DFT-LDA gives tetragonal HZO(110) [I41/a, #88] (5.4 Å slab) an electron affinity of 2.70 eV.
PBE+D3(BJ) predicts that a (001)-oriented surface of low cristobalite (silica) (5.3 Å slab) has an electron affinity of 4.62 eV. When SiO2 (phase not stated) is measured, the electron affinity is 0.9 eV.